Computed values

[r²SCAN] ThFe in Cmcm: largest atomic moment = 2.46 μB, magnetisation = 0.00 T, size of the spin polarisation at Fermi level = 0.00 %, lead of parallel spins over the best other order = -29 meV per magnetic atom